{"compound": "6R-CaSi2", "space_group": "No. 166", "method": "r2SCAN meta-GGA", "remark": "metallic, and in good metals electrons carry most of the heat", "Wiedemann–Franz electronic thermal conductivity at 300 K [W/(m·K)]": 27, "Pugh's ratio B/G": 1.52, "longitudinal wave velocity [km s⁻¹]": 7.16, "transverse wave speed c_T [km s⁻¹]": 4.24, "mean sound velocity v_m [km s⁻¹]": 4.70, "θ_D [K]": 500, "κ_ph,min [W/(m·K)]": 1.1}
{"compound": "TaNi4Al5", "space_group": "P4/mmm", "method": "r2SCAN meta-GGA", "remark": "metallic, and in good metals electrons carry most of the heat", "Wiedemann–Franz electronic thermal conductivity at 300 K [W/(m·K)]": 58, "Pugh's ratio B/G": 1.88, "longitudinal wave velocity [km s⁻¹]": 6.45, "transverse wave speed c_T [km s⁻¹]": 3.60, "mean sound velocity v_m [km s⁻¹]": 4.01, "θ_D [K]": 512, "κ_ph,min [W/(m·K)]": 1.4}
{"compound": "hexagonal Nb3S4", "space_group": "No. 176", "method": "r2SCAN meta-GGA", "remark": "metallic, and in good metals electrons carry most of the heat", "Wiedemann–Franz electronic thermal conductivity at 300 K [W/(m·K)]": 1.9, "Pugh's ratio B/G": 1.77, "longitudinal wave velocity [km s⁻¹]": 5.78, "transverse wave speed c_T [km s⁻¹]": 3.28, "mean sound velocity v_m [km s⁻¹]": 3.65, "θ_D [K]": 404, "κ_ph,min [W/(m·K)]": 0.95}
{"compound": "hexagonal LaPt5", "space_group": "No. 191", "method": "r2SCAN meta-GGA", "remark": "metallic, and in good metals electrons carry most of the heat", "Wiedemann–Franz electronic thermal conductivity at 300 K [W/(m·K)]": 33, "Pugh's ratio B/G": 2.54, "longitudinal wave velocity [km s⁻¹]": 4.24, "transverse wave speed c_T [km s⁻¹]": 2.15, "mean sound velocity v_m [km s⁻¹]": 2.41, "θ_D [K]": 271, "κ_ph,min [W/(m·K)]": 0.68}
{"compound": "HfZr3Sn2N2", "space_group": "P3m1", "method": "r2SCAN meta-GGA", "remark": "metallic, and in good metals electrons carry most of the heat", "Wiedemann–Franz electronic thermal conductivity at 300 K [W/(m·K)]": 36, "Pugh's ratio B/G": 1.89, "longitudinal wave velocity [km s⁻¹]": 5.44, "transverse wave speed c_T [km s⁻¹]": 3.03, "mean sound velocity v_m [km s⁻¹]": 3.37, "θ_D [K]": 390, "κ_ph,min [W/(m·K)]": 0.96}
{"compound": "cubic Tb4PtGa12", "space_group": "No. 229", "method": "r2SCAN meta-GGA", "remark": "metallic, and in good metals electrons carry most of the heat", "Wiedemann–Franz electronic thermal conductivity at 300 K [W/(m·K)]": 27, "Pugh's ratio B/G": 1.43, "longitudinal wave velocity [km s⁻¹]": 4.44, "transverse wave speed c_T [km s⁻¹]": 2.67, "mean sound velocity v_m [km s⁻¹]": 2.96, "θ_D [K]": 333, "κ_ph,min [W/(m·K)]": 0.78}
{"compound": "hexagonal NbIrGa", "space_group": "No. 189", "method": "r2SCAN meta-GGA", "remark": "metallic, and in good metals electrons carry most of the heat", "Wiedemann–Franz electronic thermal conductivity at 300 K [W/(m·K)]": 13, "Pugh's ratio B/G": 2.19, "longitudinal wave velocity [km s⁻¹]": 5.38, "transverse wave speed c_T [km s⁻¹]": 2.87, "mean sound velocity v_m [km s⁻¹]": 3.20, "θ_D [K]": 383, "κ_ph,min [W/(m·K)]": 1.0}
{"compound": "Ba2MgIn3", "space_group": "Cm", "method": "r2SCAN meta-GGA", "remark": "metallic, and in good metals electrons carry most of the heat", "Wiedemann–Franz electronic thermal conductivity at 300 K [W/(m·K)]": 11, "Pugh's ratio B/G": 1.49, "longitudinal wave velocity [km s⁻¹]": 3.33, "transverse wave speed c_T [km s⁻¹]": 1.99, "mean sound velocity v_m [km s⁻¹]": 2.20, "θ_D [K]": 204, "κ_ph,min [W/(m·K)]": 0.39}
{"compound": "trigonal TiVW", "space_group": "No. 156", "method": "r2SCAN meta-GGA", "remark": "metallic, and in good metals electrons carry most of the heat", "Wiedemann–Franz electronic thermal conductivity at 300 K [W/(m·K)]": 24, "Pugh's ratio B/G": 2.48, "longitudinal wave velocity [km s⁻¹]": 5.17, "transverse wave speed c_T [km s⁻¹]": 2.65, "mean sound velocity v_m [km s⁻¹]": 2.96, "θ_D [K]": 355, "κ_ph,min [W/(m·K)]": 0.94}
{"compound": "Zr3RhCu2Al3", "space_group": "P-62m", "method": "r2SCAN meta-GGA", "remark": "metallic, and in good metals electrons carry most of the heat", "Wiedemann–Franz electronic thermal conductivity at 300 K [W/(m·K)]": 13, "Pugh's ratio B/G": 2.05, "longitudinal wave velocity [km s⁻¹]": 5.99, "transverse wave speed c_T [km s⁻¹]": 3.26, "mean sound velocity v_m [km s⁻¹]": 3.63, "θ_D [K]": 423, "κ_ph,min [W/(m·K)]": 1.1}
{"compound": "orthorhombic YNi2Ga5", "space_group": "No. 71", "method": "r2SCAN meta-GGA", "remark": "metallic, and in good metals electrons carry most of the heat", "Wiedemann–Franz electronic thermal conductivity at 300 K [W/(m·K)]": 49, "Pugh's ratio B/G": 2.05, "longitudinal wave velocity [km s⁻¹]": 4.98, "transverse wave speed c_T [km s⁻¹]": 2.71, "mean sound velocity v_m [km s⁻¹]": 3.02, "θ_D [K]": 357, "κ_ph,min [W/(m·K)]": 0.91}
{"compound": "orthorhombic DyNiGe", "space_group": "No. 62", "method": "r2SCAN meta-GGA", "remark": "metallic, and in good metals electrons carry most of the heat", "Wiedemann–Franz electronic thermal conductivity at 300 K [W/(m·K)]": 17, "Pugh's ratio B/G": 1.80, "longitudinal wave velocity [km s⁻¹]": 4.63, "transverse wave speed c_T [km s⁻¹]": 2.61, "mean sound velocity v_m [km s⁻¹]": 2.91, "θ_D [K]": 334, "κ_ph,min [W/(m·K)]": 0.81}